At the r2SCAN+rVV10 and r2SCAN level, Sr2MgSbAs (Cmc21) shows a C11 of 86.4 GPa, a C12 of 26.3 GPa, a C13 of 28.1 GPa, a C22 of 65.7 GPa, a C23 of 22.9 GPa and a C33 of 63.5 GPa.

According to r2SCAN+rVV10 and r2SCAN, K7TaAs4 (Pmn21) has a C44 of 14.0 GPa, a C55 of 12.6 GPa and a C66 of 0.8 GPa.

According to r2SCAN, BaAg2SiS4 (I222) has a C11 of 107 GPa, a C12 of 45.8 GPa, a C13 of 38.2 GPa, a C22 of 47.7 GPa, a C23 of 30.0 GPa and a C33 of 59.1 GPa.

At the r2SCAN+rVV10 and r2SCAN level, orthorhombic GeS2 (Fdd2) shows a C11 of 55.9 GPa, a C12 of 12.3 GPa, a C13 of 19.6 GPa, a C22 of 72.2 GPa, a C23 of 7.4 GPa and a C33 of 23.1 GPa.

According to r2SCAN, Ca5Al6O14 (Cmc21) has a C44 of 56.8 GPa, a C55 of 25.2 GPa and a C66 of 47.3 GPa.

At the r2SCAN level, ε-VO(PO4) (Cc) shows a C44 of 24.3 GPa, a C55 of 62.5 GPa, a C66 of 68.5 GPa, a C15 of -57.6 GPa, a C25 of -4.0 GPa and a C35 of -38.1 GPa.

At the r2SCAN+U and HSE06 level, CuFeV4O12 (C2) shows a C11 of 117 GPa, a C12 of 50.5 GPa, a C13 of 50.9 GPa, a C22 of 93.4 GPa, a C23 of 47.4 GPa and a C33 of 109 GPa.

At the r2SCAN level, Ba3Ho4O9 (R32) shows a C11 of 199 GPa, a C12 of 88.4 GPa, a C13 of 60.2 GPa, a C33 of 221 GPa, a C44 of 42.5 GPa and a C14 of -5.1 GPa.

According to r2SCAN+rVV10 and HSE06, ZnMnGa4Se8 (P-4) has a C11 of 63.7 GPa, a C12 of 30.3 GPa, a C13 of 36.6 GPa, a C33 of 68.1 GPa, a C44 of 36.1 GPa and a C66 of 32.5 GPa.

At the r2SCAN level, Hg(OH)F (P212121) shows a C44 of 6.2 GPa, a C55 of 13.3 GPa and a C66 of 15.1 GPa.

According to r2SCAN+U and HSE06, Mn2FeTaO6 (R3) has a C15 of 0.2 GPa.

At the r2SCAN level, FeAsP (Pmn21) shows a C11 of 292 GPa, a C12 of 110 GPa, a C13 of 31.2 GPa, a C22 of 381 GPa, a C23 of 75.2 GPa and a C33 of 423 GPa.

According to r2SCAN, K3VO(CO3)(O2)2 (Cm) has a C44 of 19.1 GPa, a C55 of 18.6 GPa, a C66 of 8.5 GPa, a C15 of 3.6 GPa, a C25 of 0.8 GPa and a C35 of 0.6 GPa.

According to r2SCAN+rVV10 and r2SCAN, MgCdSe2 (Cm) has a C44 of 20.6 GPa, a C55 of 16.7 GPa, a C66 of 11.5 GPa, a C15 of 2.5 GPa, a C25 of 5.5 GPa and a C35 of -8.4 GPa.

According to r2SCAN+rVV10 and r2SCAN, BaSrAuSb (F-43m) has a C11 of 79.0 GPa, a C12 of 19.9 GPa and a C44 of 16.1 GPa.

At the r2SCAN level, ZnGa2SiAs4 (I-42m) shows a C11 of 120 GPa, a C12 of 51.0 GPa, a C13 of 53.3 GPa, a C33 of 118 GPa, a C44 of 62.1 GPa and a C66 of 60.4 GPa.